r²SCAN run on Ag2Au4Ga (Cmmm) finished: mean Bader charge on silver atoms = 0.24 e, mean Bader charge on gold atoms = -0.30 e, mean Bader charge on gallium atoms = 0.74 e
r²SCAN run on Al4GeRu5 (P4/mmm) finished: mean Bader charge on ruthenium atoms = -1.73 e, mean Bader charge on aluminum atoms = 2.07 e, mean Bader charge on germanium atoms = 0.40 e